Calculated properties

Formula; Symmetry; Functional; B_c(0 K) [mT]
IrTe2; P-3m1; derived from Eliashberg theory (on r2SCAN's linear response, with PBEsol's spin-orbit correction); 45
fluorite-type PtAl2; -; derived from Eliashberg theory (on r2SCAN's linear response, with PBEsol's spin-orbit correction); 4
Sc2AsTe; R-3m; derived from Eliashberg theory (on r2SCAN's linear response, with PBEsol's spin-orbit correction); 0
Sc3Sb2Se; Immm; Eliashberg theory (on r2SCAN's linear response, with PBEsol's spin-orbit correction); 0